Computed values

- nitrided SiO2 on Si(001), Si dangling bond (backed by three Si, a centre of the Pb family) near the interface, 1.0 Å into the Si from interface 1, total charge 0, reaction: Si• + H2 → Si-H + H: LC-ωPBE + transition-state theory with a kT/h prefactor (remark: one path at one site in one model; the released atom ends up bonded, not free; the same calculation in HSE06 missed its lab check) order of magnitude, log10(k/s⁻¹), of the forward rate with zero-point vibrational energy correction at 125 °C 7.7, order of magnitude, log10(k/s⁻¹), of the forward rate with zero-point vibrational energy correction at 400 °C 10.0, log10(k_reverse [s⁻¹]) at 125 °C, incl. ZPE 8.9, log10(k_reverse [s⁻¹]) at 400 °C, incl. ZPE 10.8